DFT results

rhombohedral PbZnS₂ in R3m, #160 | PET-OMat-S (machine-learned potential) (remark: without LO-TO splitting) | highest zone-center phonon: 292 cm-1
zincblende CdSe in F4̄3m, #216 | Stillinger-Weber (force field) (remark: without LO-TO splitting) | highest zone-center phonon: 260 cm-1 [experiment: zone-centre TO phonon = 169 cm⁻¹ (zincblende, 300 K)]
antiperovskite Ca₃SbN, uniaxial [110] strain of +1% | PBEsol (remark: without LO-TO splitting) | highest zone-center phonon: 323 cm-1
tetragonal SiGe₅ in I4̄m2, #119, at 3 GPa | PET-OMAD-S (machine-learned potential) (remark: without LO-TO splitting) | highest zone-center phonon: 399 cm-1